Computed values

bulk GaF3 (R-3c), etch reaction GaF3(s) + DME(g) → GaF3(DME)(g) (DME = 1,2-dimethoxyethane) by r2SCAN+rVV10 -> overall reaction energy per removed atom 1.33 eV
OH-terminated m-ZrO2(-111) (4.5 bridging OH nm⁻²), Si atom (bonded to O and 3 C) of intact adsorbed SiMe3(OMe), coverage 0.75 × 10¹⁴ cm⁻² by HSE06 ΔSCF on r2SCAN+rVV10 geometries (remark: not checked against measurements; a bond of the surface opens) -> core-level Si 2p3/2 binding-energy shift (relative to Si bonded to O and 3 C in gaseous SiMe3(OMe)) -0.14 eV
bare (111) facet of CuO, reaction CuCl2* + PMe3(g) → CuCl2(PMe3)* at a top Cu atom (originally bonded to 3 O), 1.39 nm² supercell by rev-vdW-DF2//r2SCAN+rVV10 (remark: not checked against measurements; a state may be metastable; its electronic state is in doubt; r2SCAN+rVV10 distorts this crystal's cell) -> reaction energy for uptake of the ligand -1.02 eV
the aqueous cleavage of the Si-N bond of Si(NHSiH3)2(NH2)-NHSiH3 (a cluster model of silicon nitride) by HF, 3 further explicit waters, etchant at 1 mol/L, associative path by r2SCAN-D4/SMD//B3LYP-D4 (remark: this method missed its lab check) -> free energy ΔG of the fourth reaction intermediate referenced to infinitely separated reactants (adduct, 25 °C) -14.5 kJ/mol, G_rel of the 4th TS (Si–N bond-breaking step, 25 °C, separated reactants as reference) -2.8 kJ/mol
tetragonal zirconium silicate (I4_1/amd, No. 141), Mo interstitial defect (Mo(i)) by HSE06 (remark: a lower state may be missing; less sure for a partly filled d or f shell; the host's gap may be too narrow; this method missed its lab check) -> E(3+/2+) - E_VBM 2.89 eV, E_CBM - E(3+/2+) 3.56 eV, E(2+/+) - E_VBM 4.05 eV, E_CBM - E(2+/+) 2.41 eV, E(+/0) - E_VBM 4.93 eV, E_CBM - E(+/0) 1.53 eV
non-crystalline Ga2O3, O atom (bonded to 3 Ga; 3.17 Å from the defect) at an O vacancy (charge +2; the missing O was bonded to 3 Ga; nearest metals Ga at 2.4 Å, Ga at 2.7 Å, Ga at 2.8 Å, Ga at 3.0 Å and Ga at 3.0 Å) by r²SCAN (remark: such values missed their lab check; a learned potential made the glass) -> ¹⁷O quadrupole coupling constant (C_Q) 5.54 MHz, quadrupole asymmetry parameter η 0.45
Si2N2O/Si(001), added F atom (bonded to 1 Si at 1.57 Å; 3.0 Å into the amorphous Si2N2O from the interface) at a Si dangling bond (backed by two N and one O) with added F (charge 0; 3.2 Å into the amorphous Si2N2O from the interface) in a stack by PBEsol ΔSCF on HSE06 geometries (remark: atoms' shifts narrowly missed their lab check; one small model of the interface) -> F 1s BE (vs. Si VBM, calibrated to one measured peak) 686.31 eV
inward diffusion of O at the ferromagnetic Ni(111) surface, weakest-bound O_ads of 2 per cell (4.2 atoms nm⁻²), starting in the first 2.15 Å below the surface and ending 2.15–4.3 Å below it, both at minimum-energy sites, coadsorbates staying on the surface by rev-vdW-DF2 (remark: not checked against measurements; not the effective barrier, as the route passes a lower minimum that would trap the atom) -> transition-state energy relative to the initial state, excluding zero-point energy 1.33 eV